First-principles data

Q: What does SCAN+rVV10 give for the In2Te (100) surface (space group Cmcm) (slab thickness = 8.7 Å)?
A: The density of states within about 0.2 eV of the Fermi energy is 0.325 states/eV per atom.

Task: estimate the rMS-RPBEl result for ScTi4Ir5 (space group P4/mmm).
Answer: density of states within about 0.2 eV of the Fermi energy 0.729 states/eV per atom

Task: estimate the r²SCAN result for the BaAg (010) surface (space group Pnma) (slab thickness = 7.3 Å).
Answer: density of states within about 0.2 eV of the Fermi energy 0.693 states/eV per atom

Task: estimate the HSEsol result for the WCrFeAl (110) surface (space group F-43m) (slab thickness = 6.2 Å).
Answer: density of states within about 0.2 eV of the Fermi energy 0.331 states/eV per atom, spin polarization near EF 1.42 % and largest local spin magnetic moment μ_spin 3.423 μ_B

Task: estimate the HSE12s result for Y2Pd6B (space group R-3m).
Answer: density of states within about 0.2 eV of the Fermi energy 0.293 states/eV per atom

Q: What does PBEsol give for a (100)-oriented film of YMn2GeSi (approximately 8 Å thick)?
A: The density of states within about 0.2 eV of the Fermi energy is 0.667 states/eV per atom, the spin polarization near EF is -16.47 % and the largest local spin magnetic moment μ_spin is 2.724 μ_B.

Task: estimate the r2SCAN+SOC result for the (010) surface of TaNbMoP3 (space group Cm) (6.5 Å film).
Answer: density of states within about 0.2 eV of the Fermi energy 0.695 states/eV per atom

Q: What does r²SCAN give for the InGeTe3 (100) surface (space group P2_1/m) (slab thickness = 11.1 Å)?
A: The density of states within about 0.2 eV of the Fermi energy is 0.352 states/eV per atom.

Task: estimate the HSE03 result for a (110) film of Pd2AuZn (about 9 Å thick, with Mg for the outermost Au).
Answer: density of states within about 0.2 eV of the Fermi energy 0.311 states/eV per atom

Task: estimate the HSE06 result for a (100)-oriented film of Ta4Co5 (~12 Å slab cut parallel to {110} of the cubic parent structure, with Ru occupying the outermost Co sites).
Answer: density of states within about 0.2 eV of the Fermi energy 0.521 states/eV per atom

Q: What does rVV10 give for Pd4Ag (space group Immm)?
A: The density of states within about 0.2 eV of the Fermi energy is 1.721 states/eV per atom.

Task: estimate the HISS result for a (001)-oriented film of Mg5In2Sn2 (ca. 12 Å thick, in the ordered crystal's own setting, outermost In sites occupied by Ga) (remark: doubtful).
Answer: density of states within about 0.2 eV of the Fermi energy 0.305 states/eV per atom